Computed values

HSE06 on r2SCAN geometries run on non-crystalline In-Ga oxide of metal composition In:Ga = 1:5, In atom (neighbours O at 2.05, 2.07, 2.10, 2.16 and 2.18 Å; nearest metal Ga at 2.99 Å; 4.82 Å from the defect) at an O vacancy (charge +1; the missing O was bonded to 3 Ga; nearest metals Ga at 1.9 Å, Ga at 2.0 Å, Ga at 2.4 Å, Ga at 2.9 Å and In at 3.7 Å) (remark: not checked against measurements; a learned potential made the glass; this method's Ga and In couplings were 30 to 70% too small in two measured radicals; the isotropic part lacks core polarization; this form is never the stable one in HSE06) finished: isotropic ¹¹⁵In hyperfine coupling = 47.9 MHz, principal ¹¹⁵In hyperfine value (smallest in size) = 45.3 MHz, principal ¹¹⁵In hyperfine value (middle in size) = 45.7 MHz, principal ¹¹⁵In hyperfine value (largest in size) = 52.7 MHz
DD-PBE0 on HSE06 geometries run on ferroelectric orthorhombic hafnium dioxide, Mg-Si pair (Mg_Hf–Si_Hf), charge -1, spin 1/2, about C1 symmetry, nucleus: O with 1 Mg at 2.03 Å and 2 Hf at 2.04 to 2.11 Å, 2.98 Å from the atom with the most spin (remark: this charge is never the stable one; the electron may be partly the host's own) finished: isotropic ¹⁷O hyperfine coupling a = -4.51 MHz, axial ¹⁷O hyperfine coupling b (A∥ = a + 2b) = -3.47 MHz, quadrupole coupling eQVzz/h of ¹⁷O = 1.39 MHz, net spin on the atom (in its Voronoi cell) = 0.019 electrons
HSE06 on r2SCAN+rVV10 geometries run on polar orthorhombic (Pca21) HfO₂ with Ce on 12.5% of the cation sites, (001) film at 0% biaxial strain, one quasi-random Hf28Ce4O64 cell, lowest unconstrained path found for polarization reversal in 32 formula units finished: theoretical band gap (at the transition state) = 3.97 eV
harmonic transition-state theory on rev-vdW-DF2 run on reaction Ti(N(CH3)2)2Cl2* → Ti(N(CH3)2)Cl2* + N(CH3)2* on Al-terminated γ-TiAl(110) precovered with 6.6 H per nm², 1.37 nm² cell (remark: this method missed its lab check on clean surfaces' barriers; the layer rearranges into a lower form than its reference; counts from the reactant's rearranged layer; may be too fast, as any rise to the separated fragments isn't counted) finished: log10 of the forward rate constant in s⁻¹ (200 °C) = 5.3, log10 of the forward rate constant in s⁻¹ (300 °C) = 6.8, log10 of the forward rate constant in s⁻¹ (400 °C) = 7.8
PBEsol ΔSCF on r2SCAN+rVV10 geometries run on pristine molybdenum (110) substrate, C atom (in C2H6N; bonded to 3 H and N; one of 2 alike) of reacted W(NtBu)2(NMe2)2 (split into C10H24N3W (on Mo) and C2H6N (on Mo)), coverage 0.65 per nm² (remark: its lab check passed, but had no case like this; other products may be lower) finished: core-level C 1s binding energy (from the Fermi level, calibrated to one measured line) = 285.39 eV
optB88-vdW on rev-vdW-DF2 geometries run on bare Re(0001), ordered monolayer of the amine C18H39N (R-NH2 → RNH2*, R = octadecyl) (remark: not checked against measurements; a small difference, which magnifies errors) finished: reaction energy per added molecule (on going from 3.81 to 4.36 per nm², negative if favourable) = -1.8 eV, reaction energy per added molecule (on going from 4.36 to 5.08 per nm², negative if favourable) = -2.3 eV
RPBE//r2SCAN+rVV10 run on initially bare CoSi2(111), ending in a Si-Co-Si trilayer, after adsorbing 24.6 O per nm², reaction H2O(g) → O(surface) + H2(g), 1.10 nm² cell (remark: not checked against measurements; a rebuilt layer, which a real surface needn't reach; the slab may be too thin) finished: mean reaction energy (from zero up to this coverage) = -1.15 eV
r2SCAN + one-dimensional multiphonon theory with HSE06 coupling run on 2H-tungsten disulphide, C substituting for S, net spin 0 μB at charge 0 and 1 μB at charge -1 (remark: from an extrapolated curve; other routes probably dominate; such values missed their lab check badly, and real capture can be far faster) finished: direct multiphonon capture cross-section at 300 K (electron capture at charge 0) = 1.5e-24 cm²
BEEF-vdW on rev-vdW-DF2 geometries run on pristine (111) facet of Ir, ordered monolayer of the phosphonic acid C18H39O3P (R-PO(OH)2 → RPO3* + H2, R = octadecyl), 4.49 molecules per nm², 2 per cell (remark: this kind of calculation missed its lab check; such changes were mostly too negative) finished: change in work function on coating = -1.60 eV
r²SCAN run on non-crystalline In-Zn oxide of metal composition In:Zn = 1:1, 36 In atoms, defect-free, quenched sample 7 (remark: not checked against measurements; a learned potential made the glass) finished: standard deviation over atoms of the initial-state In 1s shift = 0.25 eV, lowest initial-state In 1s binding-energy shift (relative to their mean) = -0.58 eV, highest initial-state In 1s binding-energy shift (relative to their mean) = 0.47 eV
r²SCAN run on AlAs (F-43m) with Ge on 3.12% of the As sites (6.8×10²⁰ cm⁻³), periodic array of neutral dopants, at the undoped r2SCAN lattice, no spin-orbit coupling (remark: not checked against measurements) finished: number of free holes per dopant = 1
RPBE//rev-vdW-DF2 run on CF₃C(O)O_ads on rhodium (100) (remark: the same calculation in rev-vdW-DF2 missed its lab check) finished: formation energy (against H2O(g), CH4(g), HF(g) and H2(g)) = 5.00 eV
RPBE//rev-vdW-DF2 run on reaction Sc(Me-amd)3(g) → Sc(s) + 3 C2H4(g) + 6 HCN(g) + 9/2 H2(g), Me-amd: N,N'-dimethylacetamidinate (remark: this method missed its lab check, putting depositions too far uphill) finished: reaction free energy with each gas at 1 bar (400 °C) = -0.38 eV
r2SCAN on HSE06 geometries run on wurtzite zinc(II) oxide, Mo substituting for Zn, charge +2, spin 1, about C3v symmetry, nucleus: O with 3 Zn at 2.03 Å and 1 Mo at 2.08 Å, 2.08 Å from the atom with the most spin (remark: in a test radical the isotropic part was over 25% off the all-electron value) finished: isotropic ¹⁷O hyperfine coupling a = -5.40 MHz, axial ¹⁷O hyperfine coupling b (A∥ = a + 2b) = 2.81 MHz
G0W0@ωB97X-D3(BJ)//ωB97X-D3(BJ) run on gaseous Cu(dmap)2, name: bis(1-dimethylamino-2-propoxo)copper (remark: not checked against measurements) finished: binding energy of occupied level 25 (counted from the highest, with levels of like energy grouped) = 12.5 eV, binding energy of occupied level 26 (counted from the highest, with levels of like energy grouped) = 12.7 eV, binding energy of occupied level 27 (counted from the highest, with levels of like energy grouped) = 12.9 eV, binding energy of occupied level 28 (counted from the highest, with levels of like energy grouped) = 13.1 eV, binding energy of occupied level 29 (counted from the highest, with levels of like energy grouped) = 13.3 eV, binding energy of occupied level 30 (counted from the highest, with levels of like energy grouped) = 13.3 eV
CCSD(T)//ωB97X-D3(BJ) run on gas-phase ligand-exchange reaction BBr₃ + BCl₃ → BBr₂Cl + BBrCl₂ (remark: not checked against measurements; its basis overbinds saddles with such heavy atoms, so the barrier is probably too low) finished: transition-state enthalpy at 298 K (relative to the separated reactants, singlet path, step 2 of 2) = 62.5 kJ/mol
r2SCAN+rVV10 run on ZrF₄ in amorphous form, reaction Zr* + F* + HNMe2(g) → Zr(NMe2)* + HF(g) at a top Zr atom (originally bonded to 6 F), 1.39 nm² cell (remark: not checked against measurements; one site of one small amorphous model) finished: reaction energy of the ligand's uptake = 0.74 eV
transition-state theory on RPBE with r2SCAN+rVV10's prefactor run on single Cr atom adsorbed on TiN(111) with a complete O overlayer at the bulk-continuation N sites (remark: the same calculation in r2SCAN+rVV10 missed its lab check on barriers; an idealized termination; only a scale, as the barrier is under 3 kT) finished: rate per path of hopping in the easiest direction (400 °C) = 1.8e+11 s⁻¹
HISS run on rutile GeO2 (space group P42/mnm), Mo on Ge's site, net spin 1 μB at charge +1 and 2 μB at charge 0 (remark: such values missed their lab check) finished: emission width at 0 K (electron capture at charge +1) = 0.67 eV, emission width at 0 K (hole capture at charge 0) = 0.66 eV
r2SCAN+rVV10 run on a-SiO₂ with 4.1 F/nm², ligand transfer F* + SOCl2 → Cl* + SOFCl, which hands Cl to a top Si atom (originally bonded to 3 O and 1 F), 1.45 nm² cell (remark: this method missed its lab check on barriers; one patch of a glass that a learned potential made; the surface is metastable, as it has a lower form) finished: activation barrier (from the adsorbed state) = 2.30 eV, transition-state energy (relative to the separated reactants) = 1.82 eV, reverse barrier (from the adsorbed products) = 1.72 eV, overall barrier (largest rise from any state to a later one, desorption included) = 2.30 eV
LAK on r2SCAN geometries run on amorphous form of Ga₂O₃, Ga atom (neighbours O at 1.85, 1.89 and 1.98 Å; nearest metal Ga at 3.14 Å; 2.42 Å from the defect) with the most spin in its sphere at an O vacancy with one H 3.4 Å away (charge 0; as H on metal; the missing O was bonded to 3 Ga; the metals nearest to the vacant site are Ga at 2.2 Å, Ga at 2.4 Å, Ga at 2.6 Å, Ga at 3.1 Å and Ga at 3.3 Å) (remark: a learned potential made the glass; this form is never the stable one in HSE06) finished: net s spin on the atom (in its PAW sphere) = 0.229 electrons, net p spin on the atom (in its PAW sphere) = 0.135 electrons, net d spin on the atom (in its PAW sphere) = -0.005 electrons
RPBE//r2SCAN+rVV10 run on Ge(100)-p(2×2) + 6.3 I/nm², adsorbed on the bare buckled-dimer surface, reaction I(g) → I(surface), 1.28 nm² cell (remark: r2SCAN+rVV10 missed its lab check on metals) finished: mean reaction energy (from zero up to this coverage) = -1.96 eV
r²SCAN run on amorphous Ga-Zn oxide (Ga:Zn = 5:1), O atom (bonded to 2 Ga and 1 Zn; 3.92 Å from the defect) at an O vacancy (charge 0; the missing O was bonded to 3 Ga; nearest metals Ga at 1.5 Å, Ga at 1.7 Å, Ga at 2.4 Å, Ga at 3.1 Å and Ga at 3.4 Å) (remark: such values missed their lab check; a learned potential made the glass) finished: quadrupole coupling C_Q of ¹⁷O = 5.16 MHz, field-gradient asymmetry η = 0.21
optB88-vdW on rev-vdW-DF2 geometries run on adsorbate-free NiAl(110), ordered monolayer of the thiol C12H26S (R-SH → RS* + ½ H2, R = dodecyl) (remark: this kind of calculation missed its lab check) finished: packing density with the lowest energy per molecule (out of 3.46 and 4.33) = 3.46 molecules/nm²